{"formula": "rhombohedral BaLaTe2", "sg": "#166", "case": "(10-14) surface plane", "xc": "r2SCAN+rVV10", "surface energy γ [J m-2]": 0.5}
{"formula": "β-arsenic telluride", "case": "(0001) surface plane", "xc": "r2SCAN+rVV10", "surface energy γ [J m-2]": 0.2}